MACE-MPA-0 (machine-learned potential) gives Si7Ge (space group R3) (remark: doubtful) an alloy formation energy referenced to the R-3 phases of germanium and silicon of 7.764 meV atom⁻¹.